La₂Cu₂Ge₃ in Cmcm, (112)-oriented surface
functional: r2SCAN meta-GGA
ΔE_ads of undissociated NH₃ at the r²SCAN level: -0.88 eV

PbLa2Se4 in I-42d
functional: r2SCAN+rVV10
E_f: -1.9 eV atom⁻¹

NbIrPt₆B in P4/mcc
functional: r2SCAN+rVV10
K0: 257 GPa

SrCaO2 in P4/mmm
functional: r2SCAN0
E_f: -3.0 eV atom⁻¹

BaPdGe in P2₁3, (110)-oriented surface
functional: r2SCAN meta-GGA
surface formation energy: 0.8 J/m^2

ordered Cd₀.₅Zn₀.₅S in Pna2₁
functional: r2SCAN meta-GGA
cell volume per atom: 22 Å³/atom

GdTa₃O₉ in P2₁/m
functional: r2SCAN meta-GGA
shear modulus μ: 93 GPa
Young's modulus of elasticity: 230 GPa

C14 HfAl₂, (112̄2)-oriented surface
functional: r2SCAN meta-GGA
surface formation energy: 1.8 J/m^2

La₂ZnSiN₄ in I4̄, (110)-oriented surface
functional: r2SCAN meta-GGA
ionisation energy: 2.6 eV

cubic pyrochlore Ca₂Ta₂O₇, (111)-oriented surface
functional: r2SCAN meta-GGA
remark: may be polar
surface formation energy: 2.2 J/m^2

BaSrMg₄Mn₂Rh₃Pd₄ in Cm
functional: r2SCAN+rVV10
maximum local magnetic moment: 3.96 Bohr magnetons
net magnetization: 0.00 T
modulus of the electron spin polarization P(EF): 0.00 %
FM stabilisation energy against the most favourable competing order: -31 meV per magnetic atom

PbNiO₃ in P6₃/mmc
functional: r2SCAN+U
calculated electronic band gap: 1.0 eV